Calculated properties

r2SCAN+rVV10 gives an orthorhombic (Pca2_1) Hf0.5Zr0.5O2(001) ferroelectric capacitor with W(110) electrodes at zero bias (8 cation planes thick, ordered alloy, bcc W strained to fit the film, abrupt single-domain model, polarization counted from cubic fluorite, with Sr in place of all the outermost cations and 1 O removed for each outermost cation at its top interface, polarized away from the top interface, at the interface that the polarization points toward) (remark: not checked against measurements) a number of contacts per unit area between film O and electrode W atoms of 8.8 per nm², a minimum O(film)–W(electrode) interatomic distance d_min of 2.03 Å, an average O–W contact length (O in the film, W in the electrode) of 2.10 Å, a number of contacts per unit area between film Zr and electrode W atoms of 15.1 per nm², a minimum Zr(film)–W(electrode) interatomic distance d_min of 2.80 Å and an average Zr–W contact length (Zr in the film, W in the electrode) of 3.25 Å.